Formula  System  Method  Average distance from each atom to its closest neighbor [Å]  Thickness between the outermost atoms [Å]  Unit-cell parameter a [Å]  Length of lattice vector b [Å]  Mean In–neighbor distance (4 nearest neighbors) [Å]  Mean Ga–neighbor distance (4 nearest neighbors) [Å]
In3GaTe4  two-dimensional crystal  r2SCAN  2.735  5.522  4.271  7.407  2.816  2.691